Task: estimate the r²SCAN shifted to the HSE06 gap result for Rb$_2$Pd$_3$S$_4$ in Fmmm, orthorhombic.
Answer: long-wavelength refractive index 2.49, optical permittivity ε$_{opt}$ 6.21, optical constant n at 589 nm 2.83, optical anisotropy Δn in the long-wavelength limit 0.013, birefringence Δn at 589 nm 0.183 and direct absorption edge (α = 1 μm⁻¹) 2.34 eV